First-principles data

Q: What does r²SCAN+rVV10 give for Cs2NiP2S6 [P2_1/c]?
A: The single-crystal elastic constant C46 is 0.5 GPa.